Task: estimate the r²SCAN result for Cu2CdGeTeS3 (Cm, no. 8).
Answer: mass per unit volume 5.11 g/cm3, formation energy with respect to competing phases 41 meV per atom and atomisation energy per atom 3.40 eV atom⁻¹

Q: What does r2SCAN+U give for AlVO4 (P-1)?
A: The mass per unit volume is 3.33 g/cm3 and the formation energy with respect to competing phases is -32 meV per atom.